DFT results

When body-centered tetragonal In (-1.5% biaxial strain in the (001) plane) is calculated with DFT-PBE, the electronic density of states near the Fermi level (within about 0.2 eV) is 0.479 states/eV per atom and the mean Fermi speed is 13.95 10⁵ m/s.
We ran DFT (r2SCAN) on CrB-type ThIr and found that its electronic density of states near the Fermi level (within about 0.2 eV) is 0.557 states/eV per atom, its mean Fermi speed is 6.491 10⁵ m/s, its arithmetic mean of the Voigt and Reuss shear moduli is 22.38 GPa, its modulus of elasticity (Hill average) is 63.73 GPa, its ν (Hill average) is 0.424 and its longitudinal sound speed in the polycrystalline material is 3.358 km s⁻¹.
When RuCoAl2 (P21) (+3% biaxial strain in the (100) plane) is calculated with DFT (LDA), the electronic density of states near the Fermi level (within about 0.2 eV) is 0.834 states/eV per atom, the elastic strain energy is 21.34 meV/atom and the mean in-plane stress σ∥ (positive = tensile) is 8.624 GPa.
We ran DFT (LDA) on NiCu3 (C2/m) and found that its electronic density of states near the Fermi level (within about 0.2 eV) is 0.511 states/eV per atom and its mean Fermi speed is 5.113 10⁵ m/s.
We ran SCAN on Ti2PtNiSi4 (Pm) and found that its electronic density of states near the Fermi level (within about 0.2 eV) is 0.262 states/eV per atom.
We ran DFT-PBEsol on FeCoMnNi (Pmmm) and found that its electronic density of states near the Fermi level (within about 0.2 eV) is 1.393 states/eV per atom, its mean Fermi speed is 2.457 10⁵ m/s, its spin polarization around the Fermi energy is 37.95 % and its largest atomic spin magnetic moment is 1.642 μ_B.
We ran DFT (LDA) on Se (Pmma) (+1.5% biaxial strain in the (010) plane, other dimensions held) and found that its electronic density of states near the Fermi level (within about 0.2 eV) is 0.526 states/eV per atom.
We ran DFT-PBEsol on TiW (Cmmm) (-3% biaxial strain in the (001) plane) and found that its electronic density of states near the Fermi level (within about 0.2 eV) is 1.412 states/eV per atom, its mean Fermi speed is 4.046 10⁵ m/s, its elastic strain energy is 29.37 meV/atom and its mean in-plane stress σ∥ (positive = tensile) is -10.74 GPa.
We ran rSCAN on Ti (Im-3m) and found that its electronic density of states near the Fermi level (within about 0.2 eV) is 2.202 states/eV per atom and its mean Fermi speed is 3.049 10⁵ m/s.
We ran r2SCAN+D3(BJ) on TiMoSe2Te2 (P3m1) (remark: doubtful) and found that its electronic density of states near the Fermi level (within about 0.2 eV) is 0.180 states/eV per atom.
When AgSn (R-3m) is calculated with DFT-PBE, the electronic density of states near the Fermi level (within about 0.2 eV) is 0.344 states/eV per atom.
We ran SCAN on Ni6Al2BiSb (Pmm2) and found that its electronic density of states near the Fermi level (within about 0.2 eV) is 0.518 states/eV per atom.
When Li2GeWTe6 (R3) is calculated with DFT-PBEsol, the electronic density of states near the Fermi level (within about 0.2 eV) is 0.618 states/eV per atom.
We ran PBE+D3(BJ) on AgCuSn (I4/mmm) and found that its electronic density of states near the Fermi level (within about 0.2 eV) is 0.315 states/eV per atom.
When BiAlO3 (Pmm2) (at 6 GPa) is calculated with WC (remark: doubtful), the electronic density of states near the Fermi level (within about 0.2 eV) is 0.396 states/eV per atom.
When Na2PbSn (P63/mmc) is calculated with DFT-PBE (remark: doubtful), the electronic density of states near the Fermi level (within about 0.2 eV) is 0.375 states/eV per atom.
We ran PBE+D3(BJ) on TiPtSe4 (C2/m) (remark: doubtful) and found that its electronic density of states near the Fermi level (within about 0.2 eV) is 0.293 states/eV per atom.
When a sheet of TiSnSe4 (-0.8% biaxial strain in its plane) is calculated with DFT-PBE (remark: doubtful), the electronic density of states near the Fermi level (within about 0.2 eV) is 0.220 states/eV per atom.
We ran DFT-PBE on Co2CuAl3 (C2/m) (-3.6% biaxial strain in the (001) plane) and found that its electronic density of states near the Fermi level (within about 0.2 eV) is 0.607 states/eV per atom, its spin polarization around the Fermi energy is -23.23 %, its largest atomic spin magnetic moment is 0.516 μ_B, its elastic strain energy is 28.29 meV/atom and its mean in-plane stress σ∥ (positive = tensile) is -9.906 GPa.
When PdNiSi2 (P4mm) (at 1.5 GPa) is calculated with optB88-vdW, the electronic density of states near the Fermi level (within about 0.2 eV) is 0.279 states/eV per atom and the mean Fermi speed is 6.503 10⁵ m/s.
When Ag2PdSnO4 (I-4m2) is calculated with WC, the electronic density of states near the Fermi level (within about 0.2 eV) is 0.312 states/eV per atom.
When FeCoPdMn (Pmmm) is calculated with vdW-DF-cx, the electronic density of states near the Fermi level (within about 0.2 eV) is 0.874 states/eV per atom, the mean Fermi speed is 3.099 10⁵ m/s, the spin polarization around the Fermi energy is -55.59 % and the largest atomic spin magnetic moment is 3.421 μ_B.
When BaIr2B2 (I4/mmm) is calculated with DFT-PBE, the electronic density of states near the Fermi level (within about 0.2 eV) is 0.255 states/eV per atom, the orientationally averaged unscreened plasma frequency is 3.146 eV, the unscreened plasma energy in the basal plane is 3.404 eV, the bare c-axis plasma frequency ωp,c is 2.551 eV, the orientationally averaged ρλ figure of merit is 27.09 10⁻¹⁶ Ω m² and the basal-plane resistivity scaling figure of merit (ρ0λ) is 23.15 10⁻¹⁶ Ω m².
When Si5C4Ge (R3m) is calculated with vdW-DF-C09 (remark: doubtful: the cells may differ in a second way, such as a distortion that only some of them made, so their differences needn't come from the stated change), the electronic density of states near the Fermi level (within about 0.2 eV) is 0.178 states/eV per atom.
When HfZrNbN3 (Imm2) is calculated with DFT-PBE, the electronic density of states near the Fermi level (within about 0.2 eV) is 0.309 states/eV per atom.
We ran optB88-vdW on Zr2TaNbN4 (Pmm2) and found that its electronic density of states near the Fermi level (within about 0.2 eV) is 0.335 states/eV per atom.
When SrMnPb2 (P4/nmm) is calculated with DFT-PBE, the electronic density of states near the Fermi level (within about 0.2 eV) is 0.705 states/eV per atom and the largest atomic spin magnetic moment is 3.467 μ_B.
When fluorite-type CuAl2 is calculated with rSCAN, the electronic density of states near the Fermi level (within about 0.2 eV) is 0.266 states/eV per atom and the mean Fermi speed is 11.87 10⁵ m/s.
We ran rev-vdW-DF2 on MoReS2Se2 (P-6m2) (+1.5% biaxial strain in the (0001) plane) and found that its electronic density of states near the Fermi level (within about 0.2 eV) is 0.499 states/eV per atom, its elastic strain energy is 4.229 meV/atom and its mean in-plane stress σ∥ (positive = tensile) is 2.261 GPa.
We ran DFT-PBE on Cs2LiInI6 (P4/mmm) (remark: doubtful) and found that its electronic density of states near the Fermi level (within about 0.2 eV) is 0.158 states/eV per atom.
When CuRu3Al2 (P-3m1) is calculated with DFT-PBE, the electronic density of states near the Fermi level (within about 0.2 eV) is 1.126 states/eV per atom, the orientationally averaged unscreened plasma frequency is 4.658 eV, the unscreened plasma energy in the basal plane is 4.923 eV, the bare c-axis plasma frequency ωp,c is 4.077 eV, the orientationally averaged ρλ figure of merit is 7.721 10⁻¹⁶ Ω m² and the basal-plane resistivity scaling figure of merit (ρ0λ) is 7.070 10⁻¹⁶ Ω m².
We ran DFT (r2SCAN) on SiSn (Pmma) (remark: doubtful) and found that its electronic density of states near the Fermi level (within about 0.2 eV) is 0.035 states/eV per atom.